Within r2SCAN, YbNi2Si2 (I4/mmm) is found to have a largest spin moment within a sphere of 0.32 μB.

CaGe2VO6 (C2/c) was studied in r2SCAN+U, where its largest spin moment within a sphere equals 2.22 μB.

RaCrF4 (I4/mcm) was studied in r2SCAN+U, where its largest spin moment within a sphere equals 3.03 μB, its mean spin splitting in the top 1 eV of filled states equals 0.009 eV, its mean spin splitting in the bottom 1 eV of empty states equals 0.089 eV and its best other order less best altermagnet equals 0.0 meV per magnetic atom.

Within r2SCAN+rVV10, Ni(O2)2(SO4)2 (P-1) is found to have a largest spin moment within a sphere of 0.54 μB.

Within r2SCAN, Ti6PdZn (Pm-3) is found to have a largest spin moment within a sphere of 0.40 μB.

Within r2SCAN+U+rVV10, NiHfCl6 (P-31c) is found to have a largest spin moment within a sphere of 1.68 μB.

Within r2SCAN+rVV10, K3Re2NCl10 (I4/mmm) is found to have a largest spin moment within a sphere of 0.78 μB.

Within r2SCAN, YCu7O12 (Im-3) is found to have a largest spin moment within a sphere of 0.76 μB and a best other order less best altermagnet of -67 meV per magnetic atom.

Li5VO4 (P-1) was studied in r2SCAN+U, where its largest spin moment within a sphere equals 1.53 μB.

Within r2SCAN, Ti5Nb2Pt (I4/mmm) is found to have a largest spin moment within a sphere of 0.94 μB.

Within r2SCAN+U, Na2Mn(SeO4)2·2H2O (P2_1/c) is found to have a largest spin moment within a sphere of 4.27 μB and a best other order less best altermagnet of -3.3 meV per magnetic atom.

NbCoRuGa (F-43m) was studied in r2SCAN, where its largest spin moment within a sphere equals 1.46 μB.

Mn2FeZn (Pmm2) was studied in r2SCAN, where its largest spin moment within a sphere equals 3.62 μB.

Within r2SCAN, Y3CrAl3Si2 (P-62m) is found to have a largest spin moment within a sphere of 3.06 μB.

Within r2SCAN+rVV10, Ba2NiNpS5 (Cmc2_1) is found to have a largest spin moment within a sphere of 2.91 μB and a best other order less best altermagnet of -16 meV per magnetic atom.

Within r2SCAN+U, Mg2MoO4 (P4_122) is found to have a largest spin moment within a sphere of 1.08 μB.

TaCoIrPt (Pmmm) was studied in r2SCAN, where its largest spin moment within a sphere equals 1.59 μB.

Within r2SCAN+U+rVV10, Mn2FeI6 (C2/m) is found to have a largest spin moment within a sphere of 4.62 μB.

Zr6CoZn5 (Immm) was studied in r2SCAN, where its largest spin moment within a sphere equals 1.79 μB.

Within r2SCAN, BiIrO4 (C2/c) is found to have a largest spin moment within a sphere of 0.53 μB and a best other order less best altermagnet of -7.6 meV per magnetic atom.

CaWBO5 (C2/c) was studied in r2SCAN+U, where its largest spin moment within a sphere equals 0.43 μB and its best other order less best altermagnet equals -14 meV per magnetic atom.

Within r2SCAN, CoPd5Se (P4/mmm) is found to have a largest spin moment within a sphere of 2.47 μB.

Within r2SCAN+U, Co3Sb4O6F6 (R3) is found to have a largest spin moment within a sphere of 2.63 μB.

Within r2SCAN, La3RhSn3 (C2/m) is found to have a largest spin moment within a sphere of 0.21 μB.

Ca3V2Cu2P4 (P-3m1) was studied in r2SCAN, where its largest spin moment within a sphere equals 1.51 μB.

SrCrIrO6 (P312) was studied in r2SCAN, where its largest spin moment within a sphere equals 1.55 μB.

Within r2SCAN, CoPtZnGa (F-43m) is found to have a largest spin moment within a sphere of 1.54 μB.

Within r2SCAN+U, CdCoSnO4 (Imma) is found to have a largest spin moment within a sphere of 2.62 μB and a best other order less best altermagnet of -3.5 meV per magnetic atom.

Within r2SCAN, Co2Rh7 (P-31m) is found to have a largest spin moment within a sphere of 2.25 μB.

Within r2SCAN, FeCo2Al3 (P4/mmm) is found to have a largest spin moment within a sphere of 2.07 μB.

Mg2MnSbO6 (P2_1/m) was studied in r2SCAN+U, where its largest spin moment within a sphere equals 3.36 μB and its best other order less best altermagnet equals -9.4 meV per magnetic atom.

Within r2SCAN, La4Mg3Fe2 (P2/m) is found to have a largest spin moment within a sphere of 2.36 μB.